{"compound": "cubic Cs2RbMgF6", "space_group": "No. 225", "method": "r²SCAN", "formation enthalpy [eV per atom]": -2.90}
{"compound": "(NH4)2PO2NH2S", "space_group": "P-1", "method": "r2SCAN+rVV10", "formation enthalpy [eV per atom]": -0.76}